Formula & Symmetry & System & Theory & Surface energy per unit area [J/m²] \\
\hline
Rh5Sc4Zr (1 1 0) & P4/mmm & 9.1 Å thick film & r2SCAN meta-GGA & 1.73 \\
Bi3Sr2 (0 0 1) & Pnna & 6.6 Å thick film & DFT (PBEsol) & 0.70 \\